{"compound": "rhombohedral Bi2Te3", "space_group": "R-3m", "system": "Sr on Bi's site", "method": "r2SCAN+rVV10", "Bader charge on Sr for defect charge state q = -1 [e]": 1.44}